We ran Stillinger-Weber (force field) on Hg4Te3Se in P-43m and found that its shear modulus (VRH average) is 15.23 GPa, its E_VRH is 41.01 GPa, its maximum zone-centre phonon frequency ω_max of the modelled cell is 198.0 cm^-1, its enthalpy of mixing ΔH_mix from the F4̄3m end members HgTe and HgSe is 5.745 meV/atom, its polycrystalline Poisson's ratio ν (Hill average) is 0.346 and its vL (polycrystal) is 2.820 km/s.
We ran PET-OMAD-S (machine-learned potential) on Ge₃TiO₈ in Pmmm, no. 47 and found that its shear modulus (VRH average) is 116.8 GPa, its E_VRH is 298.2 GPa, its polycrystalline Poisson's ratio ν (Hill average) is 0.276, its vL (polycrystal) is 8.188 km/s, its transverse sound velocity vt of the polycrystalline aggregate is 4.553 km/s and its θD^el is 708.6 K.
We ran MACE-MPA-0 (machine-learned potential) on HfZrN in Pmn2₁, no. 31 and found that its shear modulus (VRH average) is 86.13 GPa, its E_VRH is 222.1 GPa, its polycrystalline Poisson's ratio ν (Hill average) is 0.289, its vL (polycrystal) is 5.403 km/s, its transverse sound velocity vt of the polycrystalline aggregate is 2.941 km/s and its θD^el is 389.5 K.
We ran PET-MAD-S 1.6+D3(BJ) (machine-learned potential) on HfSi₂GeO₈ in Immm, no. 71 and found that its shear modulus (VRH average) is 150.6 GPa, its E_VRH is 379.3 GPa, its polycrystalline Poisson's ratio ν (Hill average) is 0.260, its vL (polycrystal) is 8.464 km/s, its transverse sound velocity vt of the polycrystalline aggregate is 4.824 km/s and its θD^el is 758.8 K.
We ran PET-OMat-S (machine-learned potential) on Hf4CuN2S in P-6m2 and found that its shear modulus (VRH average) is 80.28 GPa, its E_VRH is 205.8 GPa, its elastic modulus C11 is 264.4 GPa, its elastic modulus C12 is 94.78 GPa, its elastic modulus C13 is 117.4 GPa and its elastic modulus C33 is 226.9 GPa.
When Rh₃CuIn₄ in P4/mmm, no. 123 is calculated with MACE-MPA-0 (machine-learned potential), the shear modulus (VRH average) is 30.93 GPa, the E_VRH is 85.56 GPa, the elastic modulus C11 is 133.8 GPa, the elastic modulus C12 is 117.6 GPa, the elastic modulus C13 is 110.5 GPa and the elastic modulus C33 is 155.4 GPa.
When Hg₃ZnS₂Te₂ in Amm2, no. 38 is calculated with LDA, the shear modulus (VRH average) is 15.00 GPa, the E_VRH is 41.35 GPa, the maximum zone-centre phonon frequency ω_max of the modelled cell is 261.1 cm^-1, the polycrystalline Poisson's ratio ν (Hill average) is 0.378, the vL (polycrystal) is 3.200 km/s and the transverse sound velocity vt of the polycrystalline aggregate is 1.418 km/s.
We ran PET-OMAD-S (machine-learned potential) on MgY₂Ag in Fm3̄m, no. 225 and found that its shear modulus (VRH average) is 21.55 GPa, its E_VRH is 56.98 GPa, its elastic modulus C11 is 67.70 GPa, its elastic modulus C12 is 46.06 GPa, its elastic modulus C44 is 34.09 GPa and its polycrystalline Poisson's ratio ν (Hill average) is 0.322.